Calculated properties

## As replacing Ga near the interface of Al2O3 on As-terminated GaAs(001), interface 2 (lower, As-terminated GaAs (001) vs Al2O3), 2.5 Å into GaAs, site with 4 As bonds
HSE06 results
remark: one site in one model
net spin moment (charge state +1): 1 μB
length of the As atom's shortest bond, to As (charge state +1): 2.435 Å
intrinsic atomic orbital (IAO) charge of the As atom (charge state +1): 0.22 e
largest Hirshfeld spin of one atom, on As (charge state +1): 0.33 μB

## an O dangling bond (backed by two Al) with F in place of the O near the interface of amorphous Al2O3 on monolayer WSe2, 1.5 Å into the amorphous Al2O3 from interface 1
HSE06+D3(BJ) results
remark: one site in one model
net spin moment (charge state 0): 0.00 μB
length of the F atom's shortest bond, to Al (charge state 0): 1.809 Å
intrinsic atomic orbital (IAO) charge of the F atom (charge state 0): -0.51 e

## one H atom on free-standing graphene with an O-substituted divacancy (4 rim atoms replaced), in the landing configuration
rev-vdW-DF2 on r2SCAN+rVV10 geometries results
net spin moment: 0.00 μB

## H interstitial near the amorphous Y2O3/amorphous SiO2 interface, amorphous SiO2 layer, 1.3 Å away from interface 1, bonded to 1 oxygen when the charge is +1 and to 1 silicon when it is -1
HSE06 results
remark: one site in one model
net spin moment (charge state 0): 1 μB
intrinsic atomic orbital (IAO) charge of the H atom (charge state 0): 0.01 e
largest Hirshfeld spin of one atom, on H (charge state 0): 0.67 μB

## an O vacancy with added H and OH near the interface of SiO2 on the polar faces of 4H-SiC, 0.9 Å into the amorphous SiO2 from interface 1, the Si face, (0001), of 4H-SiC against SiO2
HSE06 results
remark: one site in one model
net spin moment (charge state 0): 0.00 μB

## normal Si–Si bond plus one extra F atom near the interface of SiO2 with Si0.75Ge0.25(001) pseudomorphically strained to Si, 1.6 angstroms inside the Si0.75Ge0.25 from interface 1
HSE06 results
remark: one site in one model
net spin moment (charge state +1): 0.00 μB
length of the F atom's shortest bond, to Si (charge state +1): 1.790 Å
intrinsic atomic orbital (IAO) charge of the F atom (charge state +1): -0.47 e

## one Br atom on free-standing graphene with a four-atom hole (one C and its three neighbours), at the transition state for passing through
r2SCAN+rVV10 results
remark: bonds of the sheet break open
net spin moment: 0.00 μB

## C on Hf's site near the interface of amorphous HfO2 on amorphous SiO2, 0.1 Å into the amorphous SiO2 from interface 2, at a site bonded to 7 O
HSE06 results
remark: one site in one model
net spin moment (charge state +1): 1 μB
length of the C atom's shortest bond, to O (charge state +1): 1.189 Å
intrinsic atomic orbital (IAO) charge of the C atom (charge state +1): 0.73 e
largest Hirshfeld spin of one atom, on O (charge state +1): 0.66 μB